First-principles data

Na$_2$Hg$_2$GeSn (P$\bar{6}$m2) by BEEF-vdW => formation energy per atom 0.0 eV atom⁻¹
CrMnNi$_6$ (P4/mmm) by TPSS (remark: doubtful: it includes the strain energy of another functional's geometry) => formation energy per atom -0.1 eV atom⁻¹
CuMg$_5$ (P4/mmm) by SevenNet-0 (machine-learned potential) => formation energy per atom 0.0 eV atom⁻¹
Sn4ZnSeTe4 (R3m) by r²SCAN => formation energy per atom -0.3 eV atom⁻¹